| Compound | System | Method | Remark | Diffusion activation energy ED [eV] |
|---|---|---|---|---|
| added nitrogen atom in amorphous Ta50N32O18 | in one cell, highest saddle point of the easiest endless diffusion path, with Ta neighbours at 1.98, 2.03, 2.08 and 2.13 Å, ZPE neglected | PBEsol on rescaled r²SCAN geometries | not checked against measurements; a most stable site has a host atom moved to another place, and a lower one may have been missed; an unconverged hop may be higher; exchange with the host's own atoms wasn't searched, and may be easier; for H in metallic glasses such barriers are mostly above the measured ones; a learned potential made the glass | 2.11 |